First-principles data

1. Ti (P63/mmc), Ga on Ti's site at the I2 stacking fault on (0001): DFT-r2SCAN (remark: this method missed its lab check; this method probably overstates the magnetism) change in fault energy per 1% of sites, estimated for a dilute random solid solution -20.7 mJ/m²